First-principles data

Formula	Case	Method	Remark	¹¹⁵In quadrupolar coupling constant C_Q [MHz]
low-density amorphous InGaZnO4 (5.24 g/cm³)	In atom (bonded to 6 O; 3.09 Å from the defect) at interstitial H (charge +1; as a hydroxyl; nearest metals Ga at 2.5 Å, Zn at 2.5 Å, Zn at 2.9 Å, In at 3.1 Å and In at 3.4 Å)	HSE06 on r2SCAN geometries	such values missed their lab check, which had only other elements; a learned potential made the glass; the sign means little, as η is near 1	-185